Compound & Symmetry & System & Functional & Result \\
\hline
LaMnSbO6 & P312 & -3% biaxial strain in the (10-10) plane & MACE-MPA-0 (machine-learned potential) & cell volume per atom 13.0 Å3/atom \\
SrAs$_{2}$Sc$_{2}$O$_{7}$ & R32 & - & r2SCAN & crystal density 3.391 g/cm^3; mean NN distance 1.877 Å; lattice constant a 5.501 Å; c-axis length 24.64 Å; average distance from the As site to its 3 nearest neighbors 1.785 Å \\